Crystal & Space group & Case & Functional & Remark & Result \\
\hline
SrLaInO4 (100) & Pca2_1 & slab: large & the study of adsorption in HSE06 (starting from r²SCAN's structures) & at this coverage & adsorption energy of H by HSE06 0.68 eV \\
SrLaCuSe3 & Pnma & - & HSE06 hybrid DFT & - & complexity factor of the holes in HSE06 0.9; hole mass in HSE06, in the lightest direction 0.62 mₑ; hole mass in HSE06, in the heaviest direction 1.53 mₑ; least vertical distance from the holes' band to the next, near its edge, in HSE06 0.05 eV; assured complexity factor of the holes in HSE06 0.9; assured density-of-states mass of the holes in HSE06 0.87 mₑ \\
BaAl2Te2Se2 (011) & Cccm & - & r²SCAN+rVV10 & - & surface energy 0.3 J/m2 \\
V3B2 (221) & P4/mbm & - & r2SCAN meta-GGA & - & surface energy 3.9 J/m2 \\
La4AgTe3 & P2/c & - & r²SCAN+rVV10 & - & magnetic moment 0.0 μB/atom \\
Cu5Sn7 (112) & I4mm & - & r2SCAN meta-GGA & - & surface energy 0.5 J/m2 \\
Cs6BaBr8 & R-3 & (0001) surface & r²SCAN+rVV10 & - & ionization potential 5.7 eV \\
Ca2TiO4 & I4/mmm & - & r2SCAN meta-GGA & - & computed least direct gap 2.65 eV \\